Simulation summary

* monoclinic HfO2 [P21/c], Si on Hf's site next to Sn on Hf's site, in its lowest form at each charge: HSE (remark: the supercell may bias an open shell's anisotropy; not checked against measurements) change in charged-state formation energy at E_F = VBM, q = +1, hydrostatic ΔV/V = -1.5% 57 meV, change in charged-state formation energy at E_F = VBM, q = +1, hydrostatic ΔV/V = +1.5% -94 meV, E_form(ε_biax = -2%) − E_form(ε_biax = 0), (001) plane, q = +1, E_F = E_V -424 meV, E_form(ε_biax = +2%) − E_form(ε_biax = 0), (001) plane, q = +1, E_F = E_V 63 meV, formation energy relative to the unstrained crystal at -1% strain under [100] uniaxial stress, charge +1, Fermi energy at the valence band edge -50 meV, formation energy relative to the unstrained crystal at +1% strain under [100] uniaxial stress, charge +1, Fermi energy at the valence band edge 43 meV
* OH-terminated α-Al2O3(0001) with 15.3 bridging OH nm⁻², band of the O-H stretch of OH bonded to two Al (3 modes per cell) at the reacting site after the step O-H* + HfI4 → O-HfI3* + HI, in-plane cell area of 1.4 nm²: r2SCAN+rVV10 (remark: such values missed their lab check in r2SCAN+rVV10; the product may have lower forms) harmonic wavenumber of the lowest mode in the band 3769 cm-1, highest harmonic frequency in the band 3799 cm-1